Computed values

Compound; Case; Method; Remark; Lowest segregation energy, referenced to a substitutional site in bulk CuAl2 (negative values favour segregation) [eV]
Mo substituting for Cu at the (211) twin boundary in θ-CuAl2; one solute atom per 0.74 nm²; r2SCAN; not checked against measurements; -0.79
Ge replacing Cu at the coincidence interface between the Al-terminated (001) face of θ-phase CuAl2 and a graphene bilayer; one solute atom per 1.08 nm², matched at 3:20 surface cells, rotated by 15°, graphene strained by 3.5% and -0.4%; RPBE+D4; "not checked against measurements; an idealized interface, with no sites tried inside the graphene; its dispersion energy is unsure; its electronic state is unsure"; -0.40